crystal, space group, case, functional, remark, result
tetragonal Zn₄TeSe₂S, I4̄2m, "neutral point defect V_Zn, zinc chemical potential at its upper limit", DFT-r2SCAN, -, defect formation energy 3.4 eV
α-neodymium metaborate, -, "point defect Be_B, 4e (0, 0.78, 0.25), under optimal growth conditions for forming this defect", r²SCAN with HSE06 band edges, further charges may be stable, formation energy with Fermi level at valence band top (charge 0) 1.46 eV; formation energy with Fermi level at valence band top (charge -1) 2.79 eV
tetragonal Ti₂MoSn(0 0 1) surface, P4/mmm, "outermost layer a half-occupied layer of Sn, subsurface Ti", DFT-r2SCAN, -, outer atoms move out from slab middle (Sn) -0.09 Å
tetragonal VAu₄(1 0 1) surface, I4/m, "outermost layer Au, subsurface Au and V", DFT-r2SCAN, -, surface energy 1.4 J/m2
C15 YRh₂, -, "Rh and Y on each other's sites, charge: 0", DFT-r2SCAN, -, energy to exchange two nearby atoms 3.50 eV
monoclinic CoGa₂F₉(1 1 0) surface, C2/m, "outermost layer a half-occupied layer of F, subsurface CoF, from the bulk band edges", r²SCAN+U, -, ionization energy 10.1 eV
fluorite calcium fluoride, -, Fᵢ-Hᵢ pair, DFT-HSE06, -, metastable transition level above valence band (0/-1) 7.86 eV; metastable transition level below conduction band (0/-1) 1.59 eV; metastable transition level above valence band (-1/-2) 6.05 eV; metastable transition level below conduction band (-1/-2) 3.40 eV
orthorhombic Th₂O(PO₄)₂ (dithorium oxide phosphate), Cmce, point defect Hᵢ, r²SCAN with HSE06 band edges, -, transition level above valence band (+1/-1) 4.47 eV; transition level below conduction band (+1/-1) 2.48 eV
monoclinic K₅Y₂Si₄O₁₃F, P2₁/m, "point defect V_K, 2e (0.3, 0.25, 0.49), under optimal growth conditions for forming this defect", r²SCAN with HSE06 band edges, further charges may be stable, formation energy with Fermi level in mid gap -0.59 eV
monoclinic TaMo₅(2 0 1̄) surface, C2/m, "outermost layer TaMo₂, subsurface 3 Mo and, on the other side, outermost layer 3 Mo, subsurface TaMo₂", DFT-r2SCAN, -, mean surface energy 3.03 J/m²; mean tensile surface stress averaged over directions 3.3 N/m
triclinic C₂₀H₂₄N₂O₁₄Rb₂(1 1̄ 1) surface, P1̄, "outermost layer H (out of HO₂), subsurface a half-occupied layer of H, HO, HO, 2 O (out of HO₂) and H", r²SCAN+rVV10, -, surface energy 0.3 J/m2
KDyS2, R-3m, P on S's site, DFT-HSE06, further charges may be stable; 4f levels left out, transition level above valence band (+3/+1) 0.61 eV; transition level below conduction band (+3/+1) 2.61 eV; transition level above valence band (+1/0) 0.99 eV; transition level below conduction band (+1/0) 2.22 eV; transition level above valence band (0/-1) 1.30 eV; transition level below conduction band (0/-1) 1.92 eV
1T-LiTiS2, P-3m1, "(10-12) surface, ending in S over LiTi", DFT-r2SCAN, -, tensile surface stress averaged over directions 0.9 N/m
orthorhombic BaNdGaO₄, P2₁2₁2₁, point defect Mg_Ga, r²SCAN with HSE06 band edges, -, unpaired electrons (charge +2) 1; unpaired electrons (charge +1) 0.00; unpaired electrons (charge 0) 1; unpaired electrons (charge -1) 0.00
monoclinic Sb₂S₃ (antimony trisulfide), C2/m, "point defect P_S, Wyckoff site 4i, x = 0.29, y = 0, z = 0.37", r²SCAN+rVV10 with HSE06 band edges, further charges may be stable, transition level above valence band (+1/-1) 0.42 eV; transition level below conduction band (+1/-1) 1.19 eV
rhombohedral antimony triiodide(101̄1) surface, -, "outermost layer I, subsurface I and Sb", r²SCAN+rVV10, -, outer atoms move out from slab middle (I) 0.03 Å
WZ aluminum arsenide, -, point defect Eu_Al, r²SCAN with HSE06 band edges, -, transition level above valence band (0/-1) 0.96 eV; transition level below conduction band (0/-1) 1.43 eV
triclinic Li₈Nb₂O₉, P1̄, "point defect Oᵢ, at the chemical potential limit most favorable to the defect", r²SCAN with HSE06 band edges, -, formation energy with Fermi level at valence band top (charge +2) -0.21 eV; formation energy with Fermi level at valence band top (charge +1) 0.85 eV; formation energy with Fermi level at valence band top (charge 0) 2.15 eV; formation energy with Fermi level at valence band top (charge -1) 3.81 eV; formation energy with Fermi level at valence band top (charge -2) 6.28 eV
monoclinic HfZrO₄ (HZO), Pc, "Al_Zr-Ta_Hf pair, chemically ordered alloy", DFT-r2SCAN, -, binding energy (positive if they attract) (Al_Zr(0) + Ta_Hf(+1) → Al_Zr–Ta_Hf(+1)) 0.21 eV; binding energy (positive if they attract) (Al_Zr(-1) + Ta_Hf(+1) → Al_Zr–Ta_Hf(0)) 0.33 eV; binding energy (positive if they attract) (Al_Zr(-1) + Ta_Hf(0) → Al_Zr–Ta_Hf(-1)) 0.09 eV; binding energy (positive if they attract) (Al_Zr(-1) + Ta_Hf(-1) → Al_Zr–Ta_Hf(-2)) -0.04 eV
monoclinic ZrO2, P21/c, N on O's site next to Sc on Zr's site, DFT-HSE06, N_O–Sc_Zr(+4) may not be converged, net spin moment (charge +4) 0 μB
hexagonal Al₅C₃N(101̄0) surface, P6₃/mmc, "outermost layer Al₃C₂, subsurface Al₄C₂N₂, from the bulk band edges", DFT-HSE06, -, electron affinity 2.8 eV
monoclinic KCu₃Te₂, C2/m, "point defect Sb_Te, Wyckoff position 4i (0.2, 0, 0.7), at the chemical potential limit that most favours the defect", r²SCAN with HSE06 band edges, -, formation energy with Fermi level at valence band top (charge 0) 0.89 eV; formation energy with Fermi level at valence band top (charge -1) 0.92 eV
NbO2, P21/c, "(001) surface, ending in O over O and Nb", DFT-r2SCAN, -, outer atoms move out from slab middle (O) -0.21 Å
monoclinic IrVSe₄, Cm, -, r²SCAN+rVV10, -, energy of formation -0.6 eV/atom